* C5H9NO3S (P1), at 4.5 GPa: HSE06+D3(BJ) calculated band gap 5.4 eV
* GaInLi₂Se₄ (I-42m): r²SCAN calculated band gap 1.4 eV
* Sn₆Mn₅ (Immm), cell parameters taken from Mn₅Ga₆: HSE03 calculated band gap 0.0 eV
* SnMgKRbTe₄ (P4₂22): PBE0 calculated band gap 1.8 eV
* C₇H₇NO₃S (P-1), pressure: 4 GPa: SCAN0 calculated band gap 3.6 eV
* CSe₂ (P4₂/mnm), pressure: 6 GPa: LDA calculated band gap 0.7 eV
* Au₂Pd (Cmmm): r²SCAN calculated band gap 0.0 eV
* Ni6InSn2 (C2/m): AM05 calculated band gap 0.0 eV
* CoBaNaH₆ (F-43m), applied [110]–[001] shear of +1.12%: HSE06 calculated band gap 4.4 eV
* C₂Br₃N (P2₁/c), pressure: 1.5 GPa: evGW0@PBEsol calculated band gap 6.0 eV
* SnGe6Se3S2Te2 (Imm2): PBEsol calculated band gap 0.0 eV
* LuLa₃Mg₂O₈ (Amm2): HSE06 calculated band gap 4.1 eV